Within PET-OMAD-S (machine-learned potential), Mg5 Y1 (space group Cmmm) (sheared by +2.4% between the [001] and [100] axes) is found to have a lowest ω_opt(Γ) (< 0 if imaginary) of 135.2 cm⁻¹.